With LAK on r²SCAN geometries, we obtain for an In atom (neighbours O at 2.06, 2.09, 2.18, 2.20 and 2.23 Å; nearest metal Zn at 2.95 Å; 6.76 Å from the defect) at an O vacancy holding one H (charge 0; as H on metal; the missing O was bonded to 1 In, 1 Ga and 1 Zn; nearest metals In at 1.7 Å, Zn at 2.2 Å, Zn at 3.2 Å, In at 3.4 Å and Ga at 3.4 Å) in a-InGaZnO$_4$ (low density, 4.75 g/cc) (remark: not checked against measurements; a learned potential made the glass; the isotropic part lacks core polarization; this form is never the stable one in HSE06) an isotropic ¹¹⁵In HFCC of 26.7 MHz, a ¹¹⁵In hyperfine coupling tensor principal component (smallest in magnitude) of 26.5 MHz, an intermediate-magnitude principal value of the ¹¹⁵In hyperfine tensor of 26.5 MHz and a ¹¹⁵In hyperfine coupling tensor principal component (largest in magnitude) of 27.0 MHz.